Calculated properties

## elemental rhodium (Rh) (Fm3̄m, cubic), [11̄2] step on the (110) surface, unreconstructed, one layer high, from the vicinal (7 5 -1) surface with terraces 6.5 Å wide
LDA on rescaled PBEsol geometries results
remark: rough, as it depends on the slab's thickness; such dipoles came out smaller than the few measured ones
step dipole per period along the edge (positive values lower the work function): -0.017 D

## TiN (Fm-3m), A step (close-packed, with a square microfacet) on the Ti-ended (111) surface, unreconstructed, one layer high, from the vicinal (223) surface with terraces 12.0 Å wide, second lowest-energy edge termination in PBEsol at midway chemical potentials, whose least coordinated atom is Ti with 3 neighbours, with 0.33 more N atoms per period than the crystal and its terraces would have
GGA-PBEsol results
remark: such dipoles came out smaller than the few measured ones
step dipole per period along the edge (positive values lower the work function): 0.458 D

## nickel (Ni) (Fm3̄m, cubic), [011] step on the (100) surface, unreconstructed, one layer high, from the vicinal (11 -1 1) surface with terraces 13.5 Å wide
LDA on rescaled PBEsol geometries results
remark: such dipoles came out smaller than the few measured ones
step dipole per period along the edge (positive values lower the work function): 0.073 D

## Co (P63/mmc), step along [0001] on the (10-10) surface, unreconstructed, terrace ending in a close pair of planes, one layer high, from the vicinal (2-1-10) surface with terraces 3.7 Å wide, second lowest-energy edge termination in PBEsol, whose least coordinated atom is Co with 5 neighbours
r2SCAN+rVV10 on rescaled PBEsol geometries results
remark: such dipoles came out smaller than the few measured ones
step dipole per period along the edge (positive values lower the work function): 0.294 D